First-principles data

Sr4As2BrI in R-3m, #166 by PET-OMat-S (machine-learned potential) => lowest optical phonon at the zone centre (negative if imaginary) 29.45 cm⁻¹
CdMnSn in P4/nmm, #129 by HSE06 (remark: not the ground state) => largest spin moment on one atom 4.180 μB
iron diantimonide in I4/mcm, #140, on the lattice of FeBi2 by PBEsol => density of states within about 0.2 eV of the Fermi level 0.878 states/eV per atom, spin polarisation near the Fermi level -54.26 %, largest spin moment on one atom 2.589 μB
Rb3NbSeTe3 in R3m, #160, -1.2% biaxial strain in the (0001) plane by LDA => volume 36.7 Å³/atom
LaAlSeS in Pm, +1.6% biaxial strain in the (001) plane by HSE06 => lowest optical phonon at the zone centre (negative if imaginary) 118.9 cm⁻¹
Ba2IrZnO6 in Fm-3m by r2SCAN (remark: not the ground state) => magnetic moment 0.30 μB/atom
Ba2Sr2O3 in Cmm2, #35 by PBEsol => transverse speed of sound in a polycrystal 1.676 km/s, elastic Debye temperature 184.9 K
Ge5SSe2Te2 in I4mm, #107 by rev-vdW-DF2 => volume 24.4 Å³/atom
Ni5Ge in Cmmm, #65 by PBEsol => longitudinal speed of sound in a polycrystal 5.939 km/s, transverse speed of sound in a polycrystal 2.967 km/s, elastic Debye temperature 449.2 K
Mg3ZnN in Pm-3m, #221 by SevenNet-0 (machine-learned potential) => volume 16.4 Å³/atom
NiLi7 in Fm-3m by r2SCAN => density 1.367 g/cm³, mean distance to the nearest neighbour 2.845 Å, lattice constant a 8.047 Å, mean distance from the Li site to its 12 nearest neighbours 2.845 Å
Pb2IrRhN2 in Pmmm, #47 by PET-OMat-S (machine-learned potential) => lowest optical phonon at the zone centre (negative if imaginary) -33.52 cm⁻¹